Computed values

- hexagonal YCuSi (P6_3/mmc, No. 194): r²SCAN bulk elastic modulus 101 GPa
- cubic Ba3Rh4Zn4 (I-43m, No. 217): r²SCAN bulk elastic modulus 72 GPa
- triclinic TlAlAs2S5 (P1, No. 1): r²SCAN bulk elastic modulus 18 GPa
- cubic LiIrIn2 (Fm-3m, No. 225): r²SCAN+rVV10 bulk elastic modulus 123 GPa
- Be2Si2C3 (I-4m2): r²SCAN bulk elastic modulus 220 GPa
- rhombohedral Ni6IrAl6Si2 (R-3m, No. 166): r²SCAN bulk elastic modulus 175 GPa
- Ag3BiF6 (P21/c): r²SCAN+rVV10 bulk elastic modulus 51 GPa
- Ti9O17 (Cm): r²SCAN bulk elastic modulus 187 GPa
- hexagonal AlCrO3 (P6_3/mmc, No. 194): r²SCAN bulk elastic modulus 232 GPa
- CoSnGe (F-43m): r²SCAN bulk elastic modulus 120 GPa
- trippkeite (copper(II) metaarsenite): r²SCAN+U bulk elastic modulus 38 GPa
- orthorhombic ScTaGe4 (Amm2, No. 38): r²SCAN bulk elastic modulus 112 GPa